Computed values

a free-standing (100) film of 6 cation layers cut from polar orthorhombic (Pca21) ZrO2, polar axis c, with 2 HF taken up on each face per 26 Å² cell
functional: PBEsol on r2SCAN+rVV10 geometries
remark: not checked against measurements; the bare film is only metastable
energy of adsorption on the initially bare film, per HF (negative when energetically favoured): -1.815 eV

free-standing (111) slab of nonpolar orthorhombic (Pbcn) Hf0.5Zr0.5O2 with 5 cation layers, hkl relative to a 4.9 Å × 5.7 Å × 5.2 Å cell, alternating Hf and Zr cation planes, each surface covered with 4 H2O per 48 Å² cell
functional: r2SCAN+rVV10
remark: this method missed its lab check; the bare film is only metastable
energy of adsorption on the initially bare film, per H2O (negative when energetically favoured): -1.444 eV